Simulation summary

| compound | space group | functional | formation energy from the elements [eV per atom] |
|---|---|---|---|
| ZnCd3SSeTe2 | Cm | MACE-MPA-0 (machine-learned potential) | -0.55 |